First-principles data

Calculations on an O atom (bonded to 1 In, 1 Ga and 1 Zn; 2.96 Å from the defect) at an O vacancy holding one H (charge +1; as H on metal; the missing O was bonded to 2 In, 1 Ga and 1 Zn; nearest metals Zn at 2.1 Å, Ga at 2.2 Å, In at 2.6 Å, In at 2.7 Å and Ga at 3.3 Å) in low-density a-InGaZnO$_4$ model with ρ = 4.75 g·cm⁻³ with r2SCAN meta-GGA (remark: such values missed their lab check; a learned potential made the glass) yield a quadrupole coupling C_Q of ¹⁷O of 4.56 MHz and a field-gradient asymmetry η of 0.83.